Calculated properties

r2SCAN+rVV10 predicts that monoclinic AlIrBr6 [C2] has a specific heat at constant volume at 298 K of 0.270 J/(g K).

r²SCAN gives triclinic La2(HPO3)3·2H2O [P-1] a specific heat at constant volume at 298 K of 0.596 J/(g K).

r²SCAN gives rhombohedral Mg2TiSnO6 [R3] a specific heat at constant volume at 298 K of 0.592 J/(g K).

r2SCAN+U gives γs-lithium iron orthosilicate a specific heat at constant volume at 298 K of 0.841 J/(g K).

r²SCAN gives monoclinic ScP3O9 (scandium metaphosphate) [Cc] a specific heat at constant volume at 298 K of 0.713 J/(g K).

r²SCAN gives Sr2NH [R-3m] a specific heat at constant volume at 298 K of 0.425 J/(g K).

r2SCAN+rVV10 predicts that NpOCl4 [I4/m] has a specific heat at constant volume at 298 K of 0.346 J/(g K).

r2SCAN+U gives NaLiNi(PO4)F [P21/c] a specific heat at constant volume at 298 K of 0.794 J/(g K).